Calculated properties

- MoO(OH)Br2 adsorbed on Si-terminated Mo5Si3(110): rev-vdW-DF2 (remark: some starts fell apart, so it may be short-lived) closest Mo(ads)–Si(surf) contact 2.45 Å, shortest adsorbate-surface Mo-Mo bond length 2.89 Å, closest Br(ads)–Mo(surf) contact 2.64 Å, closest O(ads)–Si(surf) contact 1.75 Å, closest O(ads)–Mo(surf) contact 1.99 Å, longest Mo-Br bond length in the adsorbate 2.93 Å